compound, system, method, remark, minimum N(molecule)–Hf(surface) distance [Å], minimum N(molecule)–H(surface) distance [Å], minimum H(molecule)–O(surface) distance [Å], net charge of the adsorbed molecule by Bader charge analysis [e]
amorphous HfO2 with 6.7 OH per nm², "benzotriazole adsorbed, 1.19 nm² cell", r2SCAN+rVV10, one patch of a glass that a learned potential made, 2.47, 1.94, 2.02, 0.05